Compound; Symmetry; System; Method; Remark; Result
AlPd2Cu; P4/mmm; -; hybrid DFT (HSE06); -; calculated Eg 0.00 eV
WMoO6; #65; -; PBE0@PBE; -; calculated min. direct gap 2.455 eV
CoMn2Ni6; #12; same cell size and shape as CoPd2Ni6; DFT-PBEsol; -; net magnetic moment μ 1.24 Bohr magnetons per atom
TiNb2Mo; #71; -; DFT-PBEsol; -; average volume per atom 16.5 Å³ per atom
AsS2; #205; -; rev-vdW-DF2; -; formation energy from the elements 0.08 eV per atom
MnCo2Ir2ZnGa2; #99; -; hybrid DFT (HSE06); doubtful; formation energy from the elements -0.38 eV per atom
CaIn2Te4; #97; biaxial ε∥ = -4.5%, (001) plane; hybrid DFT (HSE06); -; "calculated min. direct gap 1.458 eV; hole conductivity effective mass (directional harmonic mean) 0.395 m0; E_strain 26.10 meV/atom; average in-plane normal stress (+ tensile, − compressive) -2.959 GPa"
AlBN2; P-6m2; -; RPA@r2SCAN; -; formation energy from the elements -0.46 eV per atom